Simulation summary

Within evGW0@r2SCAN, a neutral P monovacancy (site 1 of 2) in Al5 As2 P3 [C2, No. 5] (30 atoms/cell) is found to have a computed gap between filled and empty levels of 0.996 eV. Within r2SCAN+rVV10, La at the Ca position (next to 6 As and 6 Cu) in As4 Ca3 Cu2 Ni2 [P-3m1, No. 164] (1/9 substitution) (remark: doubtful: it includes the strain energy of another functional's geometry) is found to have a substitution energy of -0.45 eV. A (10-10) film of Mn3Sn (about 9 Å thick, with Pb for the outermost Sn) was studied in BEEF-vdW, where its magnetic moment equals 1.20 μB per atom. Ge at the Al position (next to 8 Al and 4 V) in Al2 V1 [Fddd, No. 70] (1/32 substitution) was studied in hybrid DFT (HSE06), where its substitution energy equals 0.44 eV. Within LAK, Mn8 Nb2 Ti1 Zr1 [P3m1, No. 156] is found to have a computed band gap of 0.00 eV. Al4Ir2CoNi [C2/m] was studied in SevenNet-0 (machine-learned potential) (remark: doubtful), where its volume equals 13.0 Å³ per atom. Within DFT (r2SCAN), the (100) surface of Si2GeSn [P2/m] (6.7 Å film, hydrogen-capped) is found to have an ionization energy of 4.44 eV. Within hybrid DFT (HSE06), Pb substituting for Ge (site 1 of 3) in HfCo6Ge4Si2 [P312] (1 in 12) (remark: doubtful: the cells may differ in a second way, such as a distortion that only some of them made, so their differences needn't come from the stated change) is found to have a density of states within about 0.4 eV of the Fermi level of 0.305 states/eV per atom.